## ORu₃Tc (P-3m1)
r²SCAN results
energy of formation: -0.48 eV/atom

## BaZnO2 (P3121)
PBEsol results
density: 5.92 g/cm³
energy above competing phases: -11 meV/atom

## lead sesquioxide (P2/m)
r²SCAN results
energy of formation: -1.08 eV/atom
experiment: Pb2O3 (P21/c): formation enthalpy = -491.7 kJ/mol, or -1.019 eV/atom (298 K)

## Au5Bi2Sb4 (P-3m1)
r2SCAN+D4 results
energy of formation: 0.01 eV/atom

## CuOsO4 (P2/c)
r²SCAN results
energy of formation: -0.96 eV/atom

## Al₂CaLi₂Mg₄N₆ (P-1), (001) facet
r²SCAN results
ionization energy: 3.48 eV

## As₃LaO₉ (C222₁), (011) facet
r²SCAN results
remark: perhaps lowered by a distortion
surface energy: 0.55 J/m2

## CsAg2I3 (P21)
r²SCAN results
density: 5.26 g/cm³
energy above competing phases: 33 meV/atom
cohesive energy: 2.49 eV/atom

## SnSbSe2I (P321)
r2SCAN+rVV10 results
density: 5.53 g/cm³
energy above competing phases: 57 meV/atom
cohesive energy: 2.98 eV/atom

## GeN₃NaSi (P2₁)
HSE06 results
calculated band gap: 4.95 eV

## AlGd₇O₃₂TaV₇ (Fmm2)
HSE06 results
remark: the magnetic order is undecided
largest atomic moment: 6.88 μB
magnetisation: 0.13 T
lead of parallel spins over the best other order: -1 meV per magnetic atom

## Br₂Se₂Ta (C2/m)
r2SCAN+D4 results
energy of formation: -0.83 eV/atom